HfGe<sub>2</sub>SnO<sub>8</sub> [#115] by MACE-MPA-0 (machine-learned potential) => volume 11 Å³ per atom